DFT results

| Formula | Space group | Theory | Remark | Result |
|---|---|---|---|---|
| Ag<sub>2</sub>CuAlO<sub>4</sub> | P2/m | r²SCAN+U | - | calculated bandgap 0.47 eV |
| SrLa<sub>3</sub>Rh<sub>8</sub> | R3m | r²SCAN | - | mean atomic volume 18.7 Å3/atom |
| CaFeF<sub>4</sub> | I4/mcm | r²SCAN+U | - | ∂E<sub>g</sub>/∂p 19.6 meV/GPa; calculated ∂E<sub>g</sub>/∂(ln V) -1.51 eV; calculated hydrostatic deformation potential of the lowest direct gap (dE/d ln V) -1.62 eV; d ln M/d ln V 0.06; bulk modulus under hydrostatic loading 76.9 GPa |
| La<sub>4</sub>Mg<sub>3</sub>Ag | P4/mmm | r²SCAN | - | bulk modulus under hydrostatic loading 37.7 GPa |
| Fr2AgGaCl6 | Fm-3m | r²SCAN+rVV10 | - | normalized first moment of the occupied Cl 3p projected density of states about the VBM -1.94 eV |
| SrNi<sub>2</sub>Pt<sub>3</sub> | P6/mmm | r²SCAN | - | bare plasma frequency ω<sub>pl</sub> 3.57 eV; √⟨v_F²⟩ 3.81 ×10⁵ m/s; figure of merit ρ<sub>0λ</sub> 16.0 ×10⁻¹⁶ Ω m²; lowest Drude plasma frequency 2.91 eV; plasma frequency along the direction where it is highest 3.85 eV; ρλ along the most favorable axis 14.4 ×10⁻¹⁶ Ω m² |
| Ba<sub>2</sub>MnPoO<sub>6</sub> | Fm-3m | HSE06 | - | largest unsigned sphere-projected magnetic moment among manganese sites 2.82 μ_B |
| La4SiTeSe2 | P2/m | r²SCAN+rVV10 | - | elastic constant C<sub>11</sub> 109 GPa; elastic constant C<sub>12</sub> 35.1 GPa; elastic constant C<sub>13</sub> 50.3 GPa; elastic constant C<sub>22</sub> 114 GPa; elastic constant C<sub>23</sub> 52.2 GPa; elastic constant C<sub>33</sub> 96.2 GPa |
| TlTi<sub>2</sub>Cl<sub>6</sub> | C2/m | r²SCAN+U+rVV10 | - | calculated bandgap 0.56 eV |
| CaSc<sub>4</sub>Se<sub>5</sub> | C2/m | r²SCAN | - | mean Bader basin volume V<sub>Bader</sub> of Ca 12.9 Å³; mean Bader basin volume V<sub>Bader</sub> of Sc 11.8 Å³; mean Bader basin volume V<sub>Bader</sub> of Se 30.7 Å³ |
| RbSiH3 | P21/m | r²SCAN | - | mean Bader basin volume V<sub>Bader</sub> of Rb 28.8 Å³; mean Bader basin volume V<sub>Bader</sub> of Si 20.9 Å³; mean Bader basin volume V<sub>Bader</sub> of H 13.7 Å³ |
| PaRhSbH | P3m1 | r²SCAN shifted to the HSE06 gap + SOC | - | refractive index at 589 nm (E ⊥ c) 4.10; refractive index at 589 nm for light polarized along c 4.36 |
| RaY2Si2S8 | Cc | r²SCAN | - | energy above the hull (EAH) 6 meV atom⁻¹; cohesive energy per atom 4.97 eV/atom; calculated density 3.76 g/cm3; spin-orbit-corrected formation energy per atom -1.684 eV/atom |
| LuFe<sub>4</sub>Al<sub>8</sub> | I4/mmm | r²SCAN | - | Re(ε) at 633 nm 0.12; ε<sub>2</sub> at 633 nm 17 |
| C<sub>12</sub>H<sub>12</sub>CdCl<sub>2</sub>N<sub>2</sub> | C2/c | r²SCAN+rVV10 | - | EFG V<sub>zz</sub> (Cl) -6.49 ×10²¹ V/m²; asymmetry parameter η of the Cl EFG tensor 0.67; abs(C<sub>Q</sub>) for Cl 12.8 MHz; highest zero-field quadrupole resonance frequency of the Cl nuclei 6.87 MHz |
| In<sub>2</sub>ZrI<sub>6</sub> | R-3 | r²SCAN+rVV10 shifted to the HSE06 gap | - | refractive index at 589 nm (E ⊥ c) 4.77; refractive index at 589 nm for light polarized along c 2.69 |
| K<sub>2</sub>UPuTe<sub>4</sub> | P2/m | r²SCAN+rVV10 | - | ΔE<sub>f</sub> -1.36 eV/atom |
| V<sub>2</sub>Ga<sub>5</sub> | P4/mbm | r²SCAN | - | EFG V<sub>zz</sub> (V) -2.92 ×10²¹ V/m²; asymmetry parameter η of the V EFG tensor 0.69; abs(C<sub>Q</sub>) for V 3.67 MHz; highest zero-field quadrupole resonance frequency of the V nuclei 0.746 MHz |
| CsK<sub>2</sub>Au<sub>3</sub>As<sub>2</sub> | R-3m | r²SCAN+rVV10 | - | 5p orbital population per Cs atom (occupied states) 6.0; normalized first moment of the occupied Cs 5p projected density of states about the VBM -9.25 eV; 3p orbital population per K atom (occupied states) 6.0; normalized first moment of the occupied K 3p projected density of states about the VBM -14.56 eV; 5d orbital population per Au atom (occupied states) 9.7; normalized first moment of the occupied Au 5d projected density of states about the VBM -3.73 eV |
| Ba<sub>4</sub>SiAs<sub>4</sub> | P-43n | r²SCAN+rVV10 | - | elastic constant C<sub>11</sub> 84.7 GPa; elastic constant C<sub>12</sub> 20.3 GPa; elastic constant C<sub>44</sub> 17.2 GPa |
| Ta<sub>2</sub>FeNi | Amm2 | r²SCAN | - | mean atomic volume 14.2 Å3/atom |
| LiLa<sub>4</sub>CuO<sub>8</sub> | Cmmm | r²SCAN shifted to the HSE06 gap | - | direct absorption onset at α = 1 μm⁻¹ 2.91 eV; calculated optical absorption onset relative to E<sub>g</sub> 0.27 eV; direct absorption onset at α = 10 μm⁻¹ 3.80 eV; direct absorption coefficient at 589 nm 0.00 per μm; theoretical maximum power conversion efficiency of a 0.5 μm thick solar cell from direct absorption 4.6 % |
| Ta<sub>4</sub>Nb<sub>4</sub>W | I4/mmm | r²SCAN | - | wavelength at the reflectance minimum 570 nm; reflectance at the local minimum of the reflection spectrum 48 % |
| Ni<sub>4</sub>CuZn<sub>3</sub> | R-3m | r²SCAN | - | average Ni Bader charge -0.18 e; average Cu Bader charge -0.01 e; average Zn Bader charge 0.25 e |
| BaPdTe | I41md | r²SCAN+rVV10 | - | hole effective mass in the ab plane 1.3 m_e; c-axis hole effective mass 0.17 m_e |
| Ba<sub>2</sub>PdPt<sub>3</sub>As<sub>4</sub> | P-4m2 | r²SCAN | - | width of the hyperbolic frequency range 0.00 eV; interband ε<sub>2</sub> averaged over 800–2500 nm 26 |
| Na(N<sub>2</sub>H<sub>4</sub>)<sub>2</sub>(BH<sub>4</sub>) | Cc | r²SCAN | - | valence-band separation E<sub>v1</sub> − E<sub>v2</sub> 0.00 eV |
| beta-RbCuC<sub>2</sub> | - | r²SCAN | - | mean Bader basin volume V<sub>Bader</sub> of Rb 30.4 Å³; mean Bader basin volume V<sub>Bader</sub> of Cu 29.3 Å³; mean Bader basin volume V<sub>Bader</sub> of C 18.8 Å³ |
| AgScGeS<sub>3</sub> | Cmcm | r²SCAN | - | mean atomic volume 21.1 Å3/atom |
| ZnCo<sub>2</sub>O<sub>4</sub> (zinc cobaltite) | Fd-3m | r²SCAN+U shifted to the HSE06 gap | - | static index of refraction (electronic only) 2.29; high-frequency dielectric constant 5.22; refractive index n (λ = 589 nm) 2.38; reciprocal dispersive power 19; direct absorption onset at α = 1 μm⁻¹ 4.07 eV; calculated optical absorption onset relative to E<sub>g</sub> 0.12 eV |
| GeMoO<sub>4</sub> | I4<sub>1</sub>md | r²SCAN+U | - | μ_Mo 1.13 μ_B |
| La<sub>2</sub>CuSn<sub>4</sub> | Amm2 | r²SCAN | metallic, and in good metals electrons carry most of the heat | bulk-to-shear modulus ratio 1.68; longitudinal wave velocity 3.97 km s⁻¹; shear-wave speed c<sub>s</sub> 2.29 km s⁻¹; average acoustic velocity 2.54 km s⁻¹; T<sub>D</sub> 252 K; minimum lattice thermal conductivity 0.53 W/(m K) |